DFT results

A Ga atom (with a share of the trapped electrons; neighbours O at 1.85, 1.92 and 1.93 Å; nearest metal Ga at 2.42 Å; 3.63 Å from the defect) at interstitial H (charge -1; as a hydroxyl; nearest metals Zn at 2.5 Å, Ga at 2.7 Å, In at 2.9 Å, Ga at 3.3 Å and Ga at 3.6 Å) in InGaZnO₄ (amorphous, low density, 5.24 g/cm³) was studied in DFT (r2SCAN) (remark: such values missed their lab check; a learned potential made the glass; metals trap two of the electrons, and in HSE06 such forms are almost never as stable as charge +1; includes a lasting rearrangement of the glass), where its ⁷¹Ga quadrupolar coupling constant C_Q equals -29.7 MHz and its EFG tensor asymmetry equals 0.11.
A C atom (in C9H24HfN3; bonded to 3 H and N; C-N 1.46 Å) of the adsorbed product of the step Hf(NEtMe)4 → Hf(NEtMe)3* + NEtMe* on bare m-HfO₂(1̄11) surface (surface coverage 0.76 nm⁻²) was studied in PBEsol ΔSCF on r2SCAN+rVV10 geometries (remark: not checked against measurements; the product may have lower forms), where its change in C 1s binding energy from its value for C bonded to 3 H and one N in tetrakis(ethylmethylamido)hafnium(IV) vapour equals -0.27 eV.
a (110) superlattice of perovskite SrTiO3 and BaZrO3 (2 and 2 cation planes in turn, stress-free, space group P2, pseudocubic axes a ≤ b) was studied in DFT (LDA) (remark: the same calculation in PBEsol on the r2SCAN+rVV10 structure missed its lab check), where its electronic dielectric constant along a equals 5.40, its ε^∞_bb equals 5.44 and its optical permittivity ε∞ along c equals 5.06.
aqueous [TeO(HO2)2(OH)3]⁻ (octahedral, singlet, ligand bound by 2 O, protonated at O ×2; ligand, in any protonation state: peroxide) was studied in ωB97M-V/SMD//B3LYP-D4 with no outer waters, where its ε_HOMO equals -9.619 eV, its E_LUMO (possibly a diffuse state) equals -0.285 eV, its implicit solvation energy equals -304.9 kJ/mol and its dipole moment relative to the centre of mass equals 7.84 D.
the gas-phase dissociation BH(CO)⁺ → B(CO)⁺ + H was studied in ωB97M-V//ωB97X-D3(BJ) (remark: not checked against measurements), where its D(0 K) equals 3.71 eV.
hydrogen interstitial defect in amorphous In-Ga-Zn oxide of metal composition In:Ga:Zn = 1:1:2 (averaged across sites) was studied in DFT (r2SCAN) (remark: a learned potential made the glass; not checked against measurements; some of its traps are shallow in r2SCAN, and may ionise in a larger cell), where its energy change from the hydride to a hydroxyl with two neighboring trapped electrons at charge -1 equals -0.39 eV.
Within r2SCAN on r2SCAN+rVV10 geometries, a free-standing (100) film of 5 cation layers cut from rutile (P42/mnm) TiO2 (bare) (remark: not checked against measurements; these methods wrongly put other TiO2 phases below rutile) is found to have an energy above the bulk P42/mnm rutile phase of 322.0 meV per cation.
the reaction of adsorbed SiN(CH₃)₂ with adsorbed H to give adsorbed HN(CH₃)₂ and adsorbed Si on the Si-terminated (112) surface of tetragonal MoSi₂ was studied in optB88-vdW//rev-vdW-DF2 (remark: the same calculation in rev-vdW-DF2 missed its lab check; the saddle is only one stage's, and another may be higher; DFT didn't follow the whole path), where its reaction barrier referenced to the separately adsorbed reactants equals 1.20 eV.
A surface Al atom (bonded to 6 Ni and 4 Al, and to C of the adsorbate; level with the adsorbate-free surface's top heavy atom) beside reacted ZnMe2 (split into CH3Zn (on Al and Ni) and CH3 (on Al and Ni)) on NiAl(110) (clean surface) (surface coverage 1.08 nm⁻²) was studied in r2SCAN ΔSCF on r2SCAN+rVV10 geometries (remark: its lab check passed, but had no case like this; other products may be lower), where its Al 2p3/2 chemical shift referenced to the substrate's own Al 2p3/2 line equals 0.29 eV, its initial-state contribution to the substrate-referenced aluminum 2p3/2 binding-energy shift equals 0.32 eV and its final-state term of ΔEB(Al 2p3/2) relative to the substrate peak equals -0.03 eV.
Within ωB97M(2)//PBE0-D3(BJ), the gas-phase reaction VCl4 + HF → VFCl3 + HCl (remark: not checked against measurements) is found to have a reaction enthalpy at 298 K of -4.7 kJ/mol.
the gas-phase dissociative electron attachment e⁻ + pyrimidine → C4H3N2 (SMILES [c]1cncnc1) + H⁻ was studied in r2SCAN-D4//ωB97X-D3(BJ) (remark: not checked against measurements), where its thermochemical threshold at 0 K equals 3.93 eV.
Within ωB97X-D3(BJ), the gas-phase ligand exchange GeCl4 + Al(N(CH3)2)3 → GeCl3N(CH3)2 + Al(N(CH3)2)2Cl is found to have a d(Ge–N) of the new bond in the first product of 1.80 Å, a BO_Mayer(Ge–N) of the new bond in product 1 of 1.08, a charge on Ge in the first product from Hirshfeld population analysis of 0.45 e, a newly formed Al–Cl bond distance in product 2 of 2.10 Å, a Mayer bond order (MBO) of the newly formed Al–Cl bond in the second product of 1.13 and a Hirshfeld partial charge q(Al) in the second product of 0.57 e.